DFT results

Crystal; Space group; Functional; Remark; d ln M/d ln V; Bulk modulus [GPa]
CrFeB3; Cmcm; r²SCAN; -; 2.10; 240
orthorhombic TbCoSn; Pnma, orthorhombic; r²SCAN; 4f moments left out; 1.07; 75.4